DFT results

compound, symmetry, system, theory, remark, result
a single Rh adatom on Cu(100), -, -, transition-state theory on r2SCAN+rVV10, this method missed its lab check on barriers, adatom hop rate per path along the easy diffusion direction at 25 °C 0.0033 s⁻¹; adatom hop rate per path along the easy diffusion direction at 100 °C 3.5 s⁻¹; adatom hop rate per path along the easy diffusion direction at 250 °C 10000 s⁻¹; adatom hop rate per path along the easy diffusion direction at 400 °C 840000 s⁻¹
monoclinic hafnia, P21/c, "Li_i, charge 0, spin 1/2, about C1 symmetry, nucleus: Hf with 7 O at 2.05 to 2.23 Å, 3.3 Å from the atom with the most spin", DD-PBE0 on HSE06 geometries, "hardly checked against measurements for such a metal; this charge is never the stable one; the orbital term is left out, and may be large; the isotropic part lacks core polarization", ¹⁷⁷Hf Fermi contact hyperfine interaction 17.1 MHz; dipolar ¹⁷⁷Hf hyperfine coupling constant T (A∥ = a_iso + 2T) -0.87 MHz
wurtzite-structure AlN with 50% of its cation sites occupied by Lu, -, "stress-free, Al24Lu24N48 SQS supercell, one configuration", r2SCAN+rVV10, -, "mean Al charge state from Bader partitioning, positive for electron loss 2.48 e; mean Lu charge state from Bader partitioning, positive for electron loss 1.92 e; mean N charge state from Bader partitioning, positive for electron loss -2.20 e"
transition state in the aqueous cleavage of the Si-O bond of Si(OSiH3)2(CH3)-OSiH3 (a cluster model of a low-k organosilicate) by water (helped by HF), -, "3 further explicit waters, etchant at 1 mol/L, direct path with no adduct; at this point: Si-O forms, Si-O breaks and 5 H transfers", ωB97M-V/SMD//B3LYP-D4, -, Wiberg bond index (WBI) for the Si-O bond to the departing group 0.43; net atomic charge of the silicon centre from intrinsic atomic orbitals 1.76 e; IAO atomic charge on the departing O atom -0.92 e; Si-O Wiberg bond order (forming bond) 0.42
the reaction SiCl* + H* → HCl* + Si* on Si-terminated tetragonal MoSi2(112) precovered with 7.3 Si per nm², -, 1.24 nm² cell, rev-vdW-DF2, "the barrier may be too high, as the path starts above the reactants' lowest state; the surface itself rearranges; the layer rearranges into a lower form than its reference; the search may have missed a lower arrangement of the layer", "TS Si···Cl distance (bond cleavage) 2.83 Å; Cl-H bond length in the transition state (forming bond) 1.62 Å; rigid-slab imaginary frequency at the first-order saddle point, given as a positive number 525 cm^-1; net Bader charge of the adsorbate at the transition state -0.24 e; E_ZPE(TS) − E_ZPE(IS) -0.13 eV"
H-terminated Si(001)-(2×1), -, "reaction GaCl3(g) + H* → GaCl2* + HCl(g) (exchange with a surface group; the two bonds swap partners) at a surface Ge atom next to Si, in-plane supercell area 2.36 nm²", rev-vdW-DF2//r2SCAN+rVV10, not checked against measurements, Ea (relative to the adsorbed state) 1.01 eV; saddle-point energy relative to the separated reactants 0.36 eV; reverse barrier from the adsorbed products 0.74 eV; overall energy barrier including desorption (largest rise from any state to a later one) 1.01 eV
the reaction W((CH3)3CN)2* + O* → W(CH3C(CH2)(CH3)N)((CH3)3CN)* + OH* on W(110), -, -, harmonic transition-state theory on rev-vdW-DF2, this method missed its lab check on barriers, "log10 k_fwd (s⁻¹ per site, unit coverages) at 200 °C -2.7; log10 k_fwd (s⁻¹ per site, unit coverages) at 300 °C -0.2; log10 k_fwd (s⁻¹ per site, unit coverages) at 400 °C 1.5"
amorphous InGaZnO4 quenched at 270 K/ps, -, "O atom (bonded to 3 In and 1 Zn; 3.47 Å from the defect) at an O vacancy holding one H (charge -1; as H on metal; the missing O was bonded to 2 In and 2 Zn; nearest metals Zn at 1.8 Å, In at 2.1 Å, Zn at 2.1 Å, In at 2.4 Å and Ga at 3.3 Å)", HSE06 on r2SCAN geometries, "such values missed their lab check; a learned potential made the glass; it may ionize in a larger cell; metals trap two of the electrons, and in HSE06 such forms are almost never as stable as charge +1", ¹⁷O quadrupolar coupling constant C_Q 3.91 MHz
a-In–Ga–Zn–O with cation ratio In:Ga:Zn = 1:1:4, -, "O atom (bonded to 1 In, 1 Ga and 2 Zn at 1.84 to 2.24 Å), defect-free quenched configuration #1", HSE06 on r2SCAN geometries, such values missed their lab check; a learned potential made the glass, ¹⁷O quadrupolar coupling constant C_Q -1.94 MHz
nickel monosilicide (NiSi), Pnma, "S_i, S kicks out one Ni and occupies its site, S2 partial pressure of 1 bar, neglecting compound formation", RPBE on rescaled r2SCAN geometries, not checked against measurements, "log₁₀ ceq (dissolved S atoms per host atom, T = 100 °C) -44.8; log₁₀ ceq (dissolved S atoms per host atom, T = 400 °C) -27.1; log₁₀ ceq (dissolved S atoms per host atom, T = 800 °C) -18.9"
fragmentation of a free CS molecule into atomic carbon and the S⁻ anion upon electron capture, -, -, ωB97M-V//ωB97X-D3(BJ), not checked against measurements, thermodynamic threshold (T = 0 K) 5.22 eV
"aluminum and phosphorus co-doped tetragonal-phase Hf0.5Zr0.5O2 (P42/nmc), at 9.38% and 9.38% of cation sites, respectively", -, "stress-free, Hf13Zr13Al3P3O64 SQS supercell, one configuration", DFT-HSE06, "not checked against measurements; the tetragonal cell is distorted, and is tetragonal only on average", ⟨ε∞⟩ 4.27